Computed values

Calculations on a tantalum diboride(1 0 0) slab (I4₁/amd) (4.8 Å thin film) with hybrid DFT (HSE06) yield a work function of 5.31 eV. Experiment gives TaB2 (P6/mmm) a work function of 4.09 eV (298 K).

With DFT (r2SCAN), we obtain for a (100) film of InCaN (with a thickness of about 11 Å, orientation given in the ordered crystal's own axes) a work function of 3.09 eV.

Calculations on the (110) surface of TiNbVSn (F-43m) (9.1 Å film) with GAM (remark: doubtful) yield a work function of 4.17 eV.

With HSEsol, we obtain for a Pb₂RuKO₆(0 1 0) slab (P2₁/c) (9.4 Å thin film) (remark: doubtful) a work function of 5.52 eV.

Calculations on an InRu₄Sc₅(1 0 1) slab (P4/mmm) (12.6 Å thin film) with HISS yield a work function of 3.62 eV.

Calculations on a Ga₂Cu₄ZrSc(112̄0) slab (P6̄m2) (10.4 Å thin film) with DFT (PBEsol) yield a work function of 4.45 eV.

With DFT (r2SCAN), we obtain for a Nb₂ZrC₃(0 1 0) slab (Immm) (6.8 Å thin film) a work function of 3.33 eV.

Calculations on a CrMo₈W₂(1 0 0) slab (C2/m) (7.6 Å thin film) with r²SCAN+rVV10 yield a work function of 4.35 eV.

With DFT (PBEsol), we obtain for a (010) film of CuAg₅ (~8 Å thick ({11-20} of the parent hexagonal lattice), outermost Ag replaced by Cd) a work function of 4.02 eV.

Calculations on an InRh₃(1 0 0) slab (I4/mmm) (7.9 Å thin film) with hybrid DFT (HSE06) yield a work function of 4.78 eV.

Calculations on a SnMg₄Sb(1 0 1) slab (P4/mmm) (7.8 Å thin film) with DFT (LDA) yield a work function of 3.89 eV.

Calculations on a HT-PtTiGe(0 0 1) slab (Pnma) (7.5 Å thin film) with DFT (r2SCAN) yield a work function of 4.40 eV.

With r²SCAN+SOC, we obtain for an InTi₂(0 1 0) slab (Cmcm) (14.4 Å thin film) a work function of 4.19 eV.

Calculations on a Zn₄Pd₅Sc(1 1 0) slab (P4/mmm) (6.7 Å thin film) with DFT (PBEsol) yield a work function of 4.57 eV.

With HSE12s, we obtain for a HfAs(1 1 0) slab (Cmcm) (10.0 Å thin film) a work function of 4.44 eV.

With DFT (r2SCAN), we obtain for an InCuAuTi(1 1 0) slab (F4̄3m) (4.5 Å thin film) a work function of 4.27 eV.

Calculations on the (100) surface of LaPdNiSb2 (P4/nmm) (4.6 Å film) with DFT (PBEsol) yield a work function of 4.16 eV.

With rSCAN, we obtain for a C40 chromium disilicide(0001) slab (P6₂22) (10.5 Å thin film) a work function of 4.29 eV. Experiment gives CrSi2 (P6222) a work function of 3.7 eV.

Calculations on a CrMoC(112̄0) slab (P3m1) (7.3 Å thin film) with DFT (r2SCAN) yield a work function of 4.05 eV.

Calculations on a MoNb₂ZrN₄(112̄0) slab (P3m1) (6.0 Å thin film) with hybrid DFT (HSE06) yield a work function of 3.77 eV.

Calculations on the (11-20) surface of Sr2Ca4La (P3m1) (5.8 Å film) with DFT (PBEsol) yield a work function of 2.72 eV.

Calculations on the (001) surface of NbNiAs (Pnma) (7.2 Å film) with DFT (PBEsol) yield a work function of 3.95 eV.

With r²SCAN+rVV10, we obtain for a CoZrSi(0 1 0) slab (Pnma) (7.6 Å thin film) a work function of 4.30 eV.

With DFT (r2SCAN), we obtain for a vanadium sesquioxide(1 0 0) slab (C2/m) (5.0 Å thin film) a work function of 4.44 eV. Experimentally, V2O3 (R-3c) has a work function of 4.9 eV (photoemission spectroscopy).